Within r²SCAN with semicore states, an In atom (bonded to 6 O at 2.12 to 2.29 Å) in amorphous InGaZnO4 (defect-free, quenched sample 4) (remark: such values missed their lab check, which had only other elements; a learned potential made the glass) is found to have a QCC C_Q for In-115 of 138 MHz.